First-principles data

With B3LYP-D4/C-PCM, we obtain for the second transition state in the aqueous cleavage of the Si-Si bond of SiH2-Si on an edge of a ten-atom cage cut from silicon and capped with H, as on a (100) face (a cluster model of silicon) by water (helped by NH3) (3 further explicit waters, etchant at 1 mol/L, direct path with no adduct; at this point: H transfer) a Si-Si bond distance (bond to the leaving group) of 4.189 angstrom and a magnitude of the unstable-mode frequency of 1268 cm-1. With B3LYP-D4/C-PCM, we obtain for the third first-order saddle point for OH⁻-induced rupture of the Si-Si bond in a Si(OH)3-SiH2SiH3 cluster representing silicon, in aqueous solution (3 further explicit waters, etchant at 1 mol/L, associative path; at this point: H transfer) a Si-Si bond distance (bond to the leaving group) of 4.055 angstrom and a magnitude of the unstable-mode frequency of 1082 cm-1. Calculations on the second transition state in the aqueous cleavage of the Si-Si bond of SiH(NH2)2-SiH3 (a cluster model of silicon-rich nitride) by water (3 further explicit waters, in pure water, associative path; at this point: H transfer) with B3LYP-D4/C-PCM yield a Si-Si bond distance (bond to the leaving group) of 2.372 angstrom and a magnitude of the unstable-mode frequency of 941 cm-1. With B3LYP-D4/C-PCM, we obtain for the second transition state in the aqueous cleavage of the Si-Si bond of SiH(OSiH3)(SiH3)-SiH3 (a cluster model of silicon's native oxide) by water (helped by H3PO4) (3 further explicit waters, etchant at 1 mol/L, associative path; at this point: Si-Si breaks) a Si-Si bond distance (bond to the leaving group) of 3.298 angstrom and a magnitude of the unstable-mode frequency of 82 cm-1. Calculations on the second transition state in the aqueous oxidation of the Si-Si bond of SiH2F-SiH3 (a cluster model of silicon) by H2O2 with NH3 (3 further explicit waters, etchant at 1 mol/L, its parts already together, multistep oxidation; at this point: Si-O forms, Si-Si breaks, O-O breaks and H transfer) with B3LYP-D4/C-PCM yield a Si-Si bond distance (bond to the leaving group) of 2.470 angstrom and a magnitude of the unstable-mode frequency of 410 cm-1. Calculations on the third transition state in the aqueous cleavage of the Si-Si bond of SiF3-SiF3 (a cluster model of silicon) by HF2⁻ (3 further explicit waters, etchant at 1 mol/L, associative path; at this point: Si-Si breaks) with B3LYP-D4/C-PCM yield a Si-Si bond distance (bond to the leaving group) of 3.810 angstrom and a magnitude of the unstable-mode frequency of 44 cm-1. With B3LYP-D4/C-PCM, we obtain for the first transition state in the aqueous cleavage of the Si-Si bond of SiHF-Si on an edge of a ten-atom cage cut from silicon and capped with H, as on a (100) face (a cluster model of silicon) by HF with H3O⁺ (3 further explicit waters, etchant at 1 mol/L, its parts already together, associative path; at this point: Si-F forms and H transfer) a Si-Si bond distance (bond to the leaving group) of 2.350 angstrom, a magnitude of the unstable-mode frequency of 164 cm-1, a forming Si–F bond distance of 2.152 angstrom and an angle between the forming bond and the leaving-group bond of 87 degrees. Calculations on the first saddle point on the aqueous pathway for Si-Si bond cleavage in Si(OH)3-SiH(SiH3)2 (Si cluster model) by F⁻ (3 further explicit waters, etchant at 1 mol/L, associative path; at this point: Si-F forms) with B3LYP-D4/C-PCM yield a Si-Si bond distance (bond to the leaving group) of 2.334 angstrom, a magnitude of the unstable-mode frequency of 133 cm-1, a forming Si–F bond distance of 2.208 angstrom and an angle between the forming bond and the leaving-group bond of 76 degrees. With B3LYP-D4/C-PCM, we obtain for the first transition state in the aqueous cleavage of the Si-Si bond of SiF3-SiF3 (a cluster model of silicon) by HF (3 further explicit waters, etchant at 1 mol/L, associative path; at this point: Si-F forms and H transfer) a Si-Si bond distance (bond to the leaving group) of 2.293 angstrom, a magnitude of the unstable-mode frequency of 170 cm-1, a forming Si–F bond distance of 2.333 angstrom and an angle between the forming bond and the leaving-group bond of 70 degrees.